* melt-quenched amorphous InGaZnO4 (quench rate 270 K/ps), O atom (bonded to 3 Ga; 2.93 Å from the defect) at an O vacancy holding two H (charge +2; as one H on metal and a hydroxyl; the missing O was bonded to 2 Ga and 1 Zn; nearest metals Ga at 1.8 Å, Zn at 1.9 Å, Ga at 2.4 Å, In at 2.8 Å and Zn at 3.6 Å): HSE06 on r²SCAN geometries (remark: such values missed their lab check; a learned potential made the glass; includes a lasting rearrangement of the glass) ¹⁷O quadrupole coupling constant (C_Q) 6.70 MHz